{"formula": "rutile TiO2", "sg": "P42/mnm", "case": "Ta on Ti's site, charge +1, atom: O with 1 Ta at 1.97 Å and 2 Ti at 2.00 Å, 2.0 Å from the defect", "xc": "PBEsol ΔSCF on r2SCAN geometries", "remark": "such values missed their lab check", "binding-energy shift of the O 1s photoemission peak from its position in the defect-free material [eV]": 0.23}
{"formula": "the reactant complex of the gas-phase protolysis WBr5 + CH3OH → W(CH3O)Br4 + HBr", "case": "doublet", "xc": "r2SCAN-D4//ωB97X-D3(BJ)", "remark": "not checked against measurements; strong spin-orbit coupling is left out", "298 K enthalpy referenced to the isolated reactants [kJ mol⁻¹]": -70.2}
{"formula": "Si0.5Ge0.5(100), each dimer Si-OH/Ge-H, with the orientation alternating between the two sides of the row", "case": "reaction O-H* + AlMe3 → O-AlMe2* + CH4 (first ligand exchange), cell cross-section 1.22 nm² parallel to the surface", "xc": "r2SCAN+rVV10", "remark": "not checked against measurements; one random arrangement of the alloy", "reactant adsorption energy (negative if bound) [eV]": -1.41, "reaction energy with both reactants and products at infinite separation [eV]": -2.17, "reaction energy to the adsorbed product state, referenced to the separated reactants, before desorption [eV]": -2.33, "E_des (product) [eV]": 0.16}
{"formula": "bare GaN(10-10)", "case": "Ti atom (bonded to 4 N, and to N of the surface) of intact adsorbed Ti(NMe2)4, coverage 1.01 per nm²", "xc": "PBEsol ΔSCF on r2SCAN+rVV10 geometries", "remark": "its lab check passed, but had no case like this; partly dissociated, with a bond stretched by over 18%; its calibration, in a metal, may not carry over; less sure, as electrons probably drifted into a level that the hole pulls down; less sure for a transition metal in a compound", "Ti 2p3/2 binding energy (referenced to the vacuum level of the adsorbate-free surface, calibrated to one measured line) [eV]": 461.25}
{"formula": "amorphous indium gallium zinc oxide with an atomic ratio of In:Ga:Zn = 1:2:1", "case": "O atom (bonded to 2 Ga and 1 Zn; 3.67 Å from the defect) at an O vacancy with one H 3.9 Å away (charge -1; as H on metal; the missing O was bonded to 1 In, 2 Ga and 1 Zn; the metals nearest to the vacant site are Ga at 1.8 Å, In at 2.0 Å, In at 2.2 Å, Zn at 2.5 Å and In at 3.2 Å)", "xc": "DFT-r2SCAN", "remark": "not checked against measurements; a learned potential made the glass; the structure isn't a minimum in HSE06; metals trap two of the electrons, and in HSE06 such forms are almost never as stable as charge +1; without the cell's charged background, about 0.2 eV higher per unit of positive charge; with the core hole its sign may differ", "initial-state oxygen 1s core-electron binding energy minus its mean value in the film without defects [eV]": -0.44, "initial-state O 1s core-level binding energy shift relative to the same atom in the defect-free structure [eV]": -0.27}
{"formula": "HfSiO4", "sg": "I41/amd", "case": "Si on Hf's site next to Si on Hf's site, charge +1, spin 1/2, about C1 symmetry, nucleus: Si with 4 O at 1.59 to 1.68 Å, part of the defect, 3.97 Å from the atom with the most spin", "xc": "PBEsol on HSE06 geometries", "Voronoi spin population of the atom [electrons]": 0.000}
{"formula": "the reaction CH3C(CH)CH3* → CH3C(C)CH3* + H* on Al-terminated D023-ZrAl3(110)", "xc": "r2SCAN+rVV10//rev-vdW-DF2", "remark": "not checked against measurements", "ΔE of reaction with adsorbates at infinite separation [eV]": 0.35}
{"formula": "near-interface Ga_Si in an a-SiO2/a-InGaZnO4 stack", "case": "1.9 Å into the amorphous SiO2 from interface 1, at a site bonded to 4 O, Fermi level at the VBM of amorphous InGaZnO4, against α-Ga and Si", "xc": "HISS", "remark": "one site in one model; a hybrid's energy for a metal is a doubtful reference; not checked against measurements", "E^f (q = 0) [eV]": 5.75, "E^f (q = -1) [eV]": 7.92}
{"formula": "GaAs", "case": "W in an interstitial position (W_{i}), total magnetic moment 1 μB for q = +1 and 0 μB for q = 0", "xc": "DD-r2SCAN", "remark": "such values missed their lab check", "classical (Franck-Condon) emission energy for radiative electron capture at charge +1 [eV]": 0.25, "vertical absorption energy for exciting an electron from the defect at charge 0 to the conduction band [eV]": 0.60, "classical (Franck-Condon) emission energy for radiative hole capture at charge 0 [eV]": 0.75, "vertical absorption energy for exciting a valence band electron to the defect at charge +1 [eV]": 1.10}
{"formula": "AlCu3", "sg": "Pmmn, orthorhombic", "case": "free-standing (001) nanofilm (thickness 1.34 nm), Al/Cu termination on both sides with the cut 0.77 Å above the next Cu layer, 12 atomic layers, axes chosen so that a is shorter than b", "xc": "PBEsol on rescaled r2SCAN geometries", "N(EF) [states/(eV atom)]": 0.277}
{"formula": "α-cristobalite SiO2(101) with 4.9 single silanols per nm²", "case": "band of the symmetric C-H stretch of CH3 bonded to O (2 modes per cell) at the reacting site after the step O-Hf(OMe)3* + H2S → O-Hf(OMe)2(SH)* + MeOH (earlier: Hf(OMe)4 monomer binds at O-H and loses OMe as MeOH), 1.6 nm² cell", "xc": "rev-vdW-DF2", "remark": "not checked against measurements; the product may have lower forms", "IR intensity per cell from the dynamic dipole normal to the surface [km/mol]": 28}
{"formula": "amorphous Ga-Zn oxide (Ga:Zn = 1:2)", "case": "Ga atom (bonded to 4 O at 1.82 to 1.89 Å) (the higher in coupling of 2 such), defect-free, quenched sample 7", "xc": "HSE06 on r2SCAN geometries", "remark": "such values missed their lab check; a learned potential made the glass", "⁷¹Ga quadrupole coupling constant (C_Q) [MHz]": 20.6}